Calculated properties

When trigonal Nb₃TeI₇ (P3m1) (+1.6% [112̄0] uniaxial strain) is calculated with r2SCANh, the calculated E_gap is 1.17 eV.
When Sr3PtIn3Sn2 (P-62m) (-0.5% uniaxial strain along [0001]) is calculated with LDA, the calculated E_gap is 0.00 eV.
When paraelectric thiourea (CH₄N₂S) (-1.2% [001] uniaxial strain) is calculated with r2SCAN+D3(BJ) (remark: doubtful), the hole effective mass mh* harmonically averaged over directions is 1.220 m₀.
We ran r2SCAN on MgLi2SiS4 (I-42m) and found that its atomic volume is 20.1 Å³/atom.
When Sc3AlO6 (R3) is calculated with GW (G0W0@r2SCAN), the photon energy at which the absorption coefficient reaches 10 μm⁻¹ is 7.045 eV, the reflectivity at 589 nm is 9.856 %, the refractive index n (λ = 589 nm) is 1.915, the k at 589 nm is 0.000, the refractive index n (λ = 193 nm) is 2.323 and the k at 193 nm is 0.000.
When rhombohedral Sr₂AsCl (R3̄m) is calculated with BEEF-vdW, the enthalpy of formation is -1.78 eV/atom.
We ran PBEsol+SOC on tetragonal CoNiCu (P4/nmm) and found that its N(E) within ~0.2 eV of EF is 0.912 states/eV per atom, its maximum local spin moment is 1.660 Bohr magnetons and its largest magnitude of the atomic orbital moment μL is 0.076 Bohr magnetons.
When triclinic Ag₂CdZn₃Ga₂S₈ (P1) (+3% [010] uniaxial strain) is calculated with r2SCAN, the atomic volume is 21.4 Å³/atom.